We ran r²SCAN with spin–orbit coupling on electrons as charge carriers in Ca3BN3 (space group P4/mmm) (remark: The undoped crystal's own electrons and holes change the coefficient by 10 μV/K or more up to 10¹⁸ per cm³ at 900 K, and the second set's often at heavier doping and lower temperature too. Those values hang on the gap, and on giving electrons and holes the same relaxation time. r2SCAN usually makes a gap too narrow. HSE06 gives these bands a gap of 1.32 eV) and found that its highest power factor over relaxation time (with a coefficient of at least 100 microvolt per K, 300 K) is 2.6 ×10¹⁰ W/(m K² s) and its highest power factor over relaxation time (with a coefficient of at least 100 microvolt per K, 600 K) is 9.1 ×10¹⁰ W/(m K² s).
We ran r²SCAN with spin–orbit coupling on electrons as charge carriers in Ca2MgO3 (space group P-3m1) and found that its highest power factor over relaxation time (300 K) is 13 ×10¹⁰ W/(m K² s), its highest power factor over relaxation time (600 K) is 34 ×10¹⁰ W/(m K² s) and its highest power factor over relaxation time (900 K) is 59 ×10¹⁰ W/(m K² s).